Computed values

Formula & Space group & Method & Signed inversion gap at the r2SCAN level (positive if normal, negative if inverted) [eV] \\
\hline
SrCaAu2As2 & Pmma & r2SCAN with spin-orbit coupling & -0.85 \\